Within PBE, CaTiO3 (P4mm) is found to have a formation energy of -3.12 eV per atom. Measurements on CaTiO3 (Pnma) find a formation enthalpy of -1660.6 kJ/mol (298 K).